{"formula": "amorphous In-Ga-Zn oxide (In:Ga:Zn = 3:2:1)", "case": "O atom (neighbours Ga at 1.84 Å (which has 3 O), Zn at 1.93 Å (4 O), In at 2.15 Å (5 O); 3.18 Å from the defect) at an O vacancy (charge +1; the missing O was bonded to 2 In, 1 Ga and 1 Zn; nearest metals Ga at 2.0 Å, Zn at 2.5 Å, In at 2.7 Å, In at 3.1 Å and In at 3.6 Å)", "xc": "DFT (r2SCAN)", "remark": "a learned potential made the glass; it may ionize in a larger cell; this form is never the stable one in HSE06", "net s spin on the atom (in its PAW sphere) [electrons]": 0.008, "net p spin on the atom (in its PAW sphere) [electrons]": 0.041}
{"formula": "amorphous 3:1:1 indium-gallium-zinc oxide", "case": "O atom (neighbours Ga at 1.97 Å (which has 5 O), Zn at 1.98 Å (4 O), Zn at 2.10 Å (5 O), In at 2.15 Å (4 O); 3.22 Å from the defect) at an O vacancy holding one H (charge 0; as H on metal; the missing O was bonded to 3 In; nearest metals In at 1.9 Å, In at 2.1 Å, In at 2.5 Å, Zn at 2.6 Å and In at 3.6 Å)", "xc": "LAK on r2SCAN geometries", "remark": "a learned potential made the glass; this form is never the stable one in HSE06", "net s spin on the atom (in its PAW sphere) [electrons]": 0.004, "net p spin on the atom (in its PAW sphere) [electrons]": 0.081}